First-principles data

Compound; Symmetry; Case; Functional; Substitution energy [eV]
Zn7Ir3; P-1; Al dopant on a Zn site (Al_Zn) (site 4 of 4), 1 of 21 replaced; GGA-PBEsol; -0.5